Computed values

## InGaZnO4 (IGZO) [P2/m], interstitial Ga (Ga_i), Ga and Zn ordered in rows, charge +2, spin 1/2, about Cs symmetry, nucleus: Zn with 5 O at 1.93 to 2.14 Å, 4.81 Å from the atom with the most spin, mean of 2 alike
hybrid DFT (HSE06) results
remark: this charge is never the stable one; the isotropic part lacks core polarization
principal ⁶⁷Zn hyperfine value (smallest in size): 7.33 MHz
principal ⁶⁷Zn hyperfine value (middle in size): 7.48 MHz
principal ⁶⁷Zn hyperfine value (largest in size): 8.21 MHz

## low-quartz SiO2 (0001) surface covered with geminal silanols at 9.7 OH groups per nm², etch step (*O)2Si(OH)2 + H2O(g) → (*O)Si(OH)3 + *OH (H2O breaking the Si-O back bond, with a neighbouring group of the surface as the proton's relay), cell area 1.44 nm²
HSE06-D3(BJ)//r2SCAN+rVV10 results
remark: not checked against measurements
adsorption energy before reaction (negative if bound): -0.52 eV
reaction energy (from the separated reactants to the product): 0.95 eV
reaction energy (from the separated reactants to the product, at the best site found): 0.19 eV